DFT results

With r²SCAN+U, we obtain for NiFe₃Cr₂(PO₄)₆ (P1) a VB1–VB2 splitting in the spin channel of the VBM of 0.01 eV.
With r²SCAN+U, we obtain for MgV₂O₂(BO₃) (Pbam) a VB1–VB2 splitting in the spin channel of the VBM of 0.00 eV.
Calculations on C₈H₂₂N₈NiO₁₀ (P1̄) with r²SCAN+rVV10 yield a VB1–VB2 splitting in the spin channel of the VBM of 0.11 eV and an absolute energy difference between the majority- and minority-spin VBMs of 0.02 eV.
With r²SCAN+rVV10, we obtain for Cs3Li2NpBr9 (P-3m1) a VB1–VB2 splitting in the spin channel of the VBM of 0.00 eV.
Calculations on In₆ReO₁₂ (R3̄) with r²SCAN yield a VB1–VB2 splitting in the spin channel of the VBM of 2.15 eV.
With r²SCAN+U, we obtain for Mg₂CrWO₆ (P1) a VB1–VB2 splitting in the spin channel of the VBM of 1.24 eV.
Calculations on CaMo₂O(PO₄)₂ (Pnma) with r²SCAN+U yield a VB1–VB2 splitting in the spin channel of the VBM of 0.24 eV.
With r²SCAN+U, we obtain for ZnFeIrO₆ (P3̄1c) a VB1–VB2 splitting in the spin channel of the VBM of 0.00 eV.
With r²SCAN, we obtain for PdAuTeO₆ (C2/c) a VB1–VB2 splitting in the spin channel of the VBM of 0.00 eV.
With r²SCAN+rVV10, we obtain for FrCuNpTe₃ (Cmcm) a VB1–VB2 splitting in the spin channel of the VBM of 0.00 eV.
With r²SCAN+U, we obtain for KFeSiO₄ (P6₃) a VB1–VB2 splitting in the spin channel of the VBM of 0.00 eV.
With r²SCAN+U, we obtain for K3Ni2Cl7 (I4/mmm) a VB1–VB2 splitting in the spin channel of the VBM of 0.00 eV.
With r²SCAN, we obtain for Ba₃MgRu₂O₉ (P6₃/mmc) a VB1–VB2 splitting in the spin channel of the VBM of 0.00 eV.
Calculations on Ba2PaWO6 (Fm-3m) with r²SCAN+U yield a VB1–VB2 splitting in the spin channel of the VBM of 0.50 eV.
With r²SCAN, we obtain for BaCaCuO₃ (C2/m) a VB1–VB2 splitting in the spin channel of the VBM of 0.00 eV.
With r²SCAN, we obtain for Bi₄Cu₃V₂O₁₄ (P1̄) a VB1–VB2 splitting in the spin channel of the VBM of 0.20 eV.